the reaction Mo(CH2CHCH2)Cp(CO)2* + O* → Mo(CH2CHCH)Cp(CO)2* + OH* on Mo(110)
functional: optB88-vdW//rev-vdW-DF2
remark: this method puts whole depositions too far uphill
reaction energy with each species adsorbed separately: -0.02 eV